Simulation summary

We ran SevenNet-0 (machine-learned potential) on bcc Rb (+1.6% (001) biaxial strain) (remark: doubtful: the cell may not be fully relaxed) and found that its strain energy per atom is 0.000 meV per atom and its average of the two in-plane principal stresses (tension taken as positive) is 0.000 GPa. When c-BN ((001) plane strained biaxially by -4.5%, remaining dimensions unchanged) is calculated with DFT (PBE), the strain energy per atom is 78.37 meV per atom and the average of the two in-plane principal stresses (tension taken as positive) is -50.84 GPa. When B2NAs [P-4m2] (-1% (100) biaxial strain) is calculated with PBE+D3(BJ), the strain energy per atom is 3.246 meV per atom and the average of the two in-plane principal stresses (tension taken as positive) is -5.416 GPa. We ran PBE+D3 on SrGaSnH [P3m1] (+3% axial strain in the [0001] direction) and found that its strain energy per atom is 2.885 meV per atom and its applied uniaxial stress (σ > 0 for tension) is 1.385 GPa. When BeTe [F-43m] (+1.6% (001) biaxial strain) is calculated with LAK, the strain energy per atom is 4.050 meV per atom and the average of the two in-plane principal stresses (tension taken as positive) is 1.694 GPa. When AlSb [F-43m] (-1.5% uniaxial strain along [001]) is calculated with SCAN, the strain energy per atom is 1.046 meV per atom and the applied uniaxial stress (σ > 0 for tension) is -0.871 GPa. When SnSi5 [I-4m2] (-3% (001) biaxial strain) is calculated with DFT (PBEsol), the strain energy per atom is 19.17 meV per atom and the average of the two in-plane principal stresses (tension taken as positive) is -4.744 GPa. When cubic AlP (+1% axial strain in the [111] direction) is calculated with DFT (r2SCAN), the strain energy per atom is 1.022 meV per atom and the applied uniaxial stress (σ > 0 for tension) is 1.621 GPa. When AlB2-type TiB2 [P6/mmm] (+2% (0001) biaxial strain) is calculated with DFT (PBE), the strain energy per atom is 13.56 meV per atom and the average of the two in-plane principal stresses (tension taken as positive) is 12.40 GPa. When ordered Sn0.25Si0.75 [P-4m2] (-0.8% axial strain in the [100] direction) is calculated with PET-OMat-S (machine-learned potential), the strain energy per atom is 0.534 meV per atom and the applied uniaxial stress (σ > 0 for tension) is -0.882 GPa. We ran DFT (PBE) on MgZnSe2 [R-3m] (-3.6% uniaxial strain along [0001]) and found that its strain energy per atom is 8.847 meV per atom and its applied uniaxial stress (σ > 0 for tension) is -3.821 GPa. When zinc-blende BeSe (-0.75% (001) biaxial strain) is calculated with GFN1-xTB (tight binding), the strain energy per atom is 1.013 meV per atom and the average of the two in-plane principal stresses (tension taken as positive) is -1.294 GPa. We ran DFT (PBEsol) on A-type La2O3 (-2.4% (0001) biaxial strain) and found that its strain energy per atom is 14.76 meV per atom and its average of the two in-plane principal stresses (tension taken as positive) is -6.237 GPa. We ran DFT (PBEsol) on rock-salt PbSe [Fm-3m] (+4.5% axial strain in the [001] direction) and found that its strain energy per atom is 19.95 meV per atom and its applied uniaxial stress (σ > 0 for tension) is 4.604 GPa. We ran PET-OMat-S (machine-learned potential) on InAlN2 [R-3m] (+2% biaxial strain in the (0001) plane) and found that its strain energy per atom is 12.02 meV per atom and its average of the two in-plane principal stresses (tension taken as positive) is 8.628 GPa. We ran DFT (r2SCAN) on Al (-0.5% (110) biaxial strain) (remark: doubtful: the k-mesh, or the interpolation on it, may be too coarse) and found that its strain energy per atom is 0.271 meV per atom and its average of the two in-plane principal stresses (tension taken as positive) is -0.669 GPa. We ran WC on InP (-0.75% (111) biaxial strain) and found that its strain energy per atom is 1.274 meV per atom and its average of the two in-plane principal stresses (tension taken as positive) is -1.062 GPa. We ran SevenNet-0 (machine-learned potential) on B1 SrS (+1.5% (001) biaxial strain) and found that its strain energy per atom is 4.122 meV per atom and its average of the two in-plane principal stresses (tension taken as positive) is 1.516 GPa. When ZnTe ((001) plane strained biaxially by +3%, remaining dimensions unchanged) is calculated with Stillinger-Weber (force field), the strain energy per atom is 18.19 meV per atom and the average of the two in-plane principal stresses (tension taken as positive) is 3.349 GPa. When cubic CdS [F-43m] (+1.2% axial strain in the [111] direction) is calculated with DFT (PBEsol), the strain energy per atom is 0.613 meV per atom and the applied uniaxial stress (σ > 0 for tension) is 0.842 GPa. When hexagonal diamond Si (+1.6% axial strain in the [11-20] direction) is calculated with DFT (PBEsol), the strain energy per atom is 2.553 meV per atom and the applied uniaxial stress (σ > 0 for tension) is 2.582 GPa. When In [I4/mmm] (-1.2% uniaxial strain along [100]) is calculated with MACE-MPA-0 (machine-learned potential) (remark: doubtful), the strain energy per atom is 0.103 meV per atom and the applied uniaxial stress (σ > 0 for tension) is -0.104 GPa. When BeSO4 [I-4] (-1.2% (001) biaxial strain) is calculated with PET-MAD-S 1.6 (machine-learned potential), the strain energy per atom is 0.516 meV per atom and the average of the two in-plane principal stresses (tension taken as positive) is -0.599 GPa. We ran MACE-MPA-0 (machine-learned potential) on Li2ZrN2 [P-3m1] ((0001) plane strained biaxially by +1.6%, remaining dimensions unchanged) and found that its strain energy per atom is 6.545 meV per atom and its average of the two in-plane principal stresses (tension taken as positive) is 6.085 GPa.